We ran r²SCAN+D3(BJ)-ATM on RuMoNbC (P-6m2, No. 187) and found that its density of states within about 0.2 eV of the Fermi energy is 0.575 states/eV per atom. When Pd_Cd in rock-salt cadmium(II) sulfide (Fm-3m, No. 225) (substituted fraction x = 1/27) is calculated with PBEsol, the ΔE_sub is 0.86 eV. When the (110) surface of Ta2Nb2CrN5 (I4mm) (4.3 Å film) is calculated with HSE06 (remark: not the ground state), the calculated VBM–CBM gap is 0.00 eV. We ran PBEsol on the (10-10) face of Ga2RuY6 (P-62m, No. 189) (13.4 Å thick film) and found that its surface formation energy is 1.13 J m-2. When a neutral K vacancy (10-fold site) in K3OBr (P4/mbm) (30-atom cell) is calculated with r²SCAN, the mean radial shift ⟨Δr⟩ of the defect's first neighbours (negative if inward) is 0.211 Å and the max. displacement of host atoms is 0.431 Å. We ran r²SCAN+D3(BJ) on the (110) face of AuRhNb (I4mm, No. 107) (11.9 Å thick film) and found that its surface formation energy is 2.07 J m-2. When the (010) face of Ga2In4Sr3 (C2/m, No. 12) (7.3 Å thick film) is calculated with PBEsol, the surface formation energy is 0.76 J m-2. We ran r²SCAN+SOC on Mo_Nb in niobium(II) sulfide (P-3m1, No. 164) (substituted fraction x = 1/18) and found that its ΔE_sub is 1.36 eV. When the (001) surface of CsHg2GaSe4 (I222) (4.6 Å film) is calculated with PBEsol, the E_vac − E_CBM is 3.26 eV. We ran PBEsol on In5Sr (Cmmm, No. 65) and found that its density of states within about 0.2 eV of the Fermi energy is 0.391 states/eV per atom, its VRH shear modulus G is 16.26 GPa, its Hill-averaged Young's modulus is 43.00 GPa, its Poisson's ratio from the Hill-averaged bulk and shear moduli is 0.322, its polycrystalline longitudinal sound velocity is 3.005 km/s and its aggregate shear-wave velocity V_S is 1.539 km/s. We ran HSE06 on Cd_Au in AuRu2Y3 (P4/mmm, No. 123) (substituted fraction x = 1/4) and found that its density of states within about 0.4 eV of the Fermi energy is 0.433 states/eV per atom. When the (11-20) surface of Pb2TaRuO6 (R-3) (5.6 Å film) is calculated with HSE06, the E_vac − E_VBM is 4.94 eV.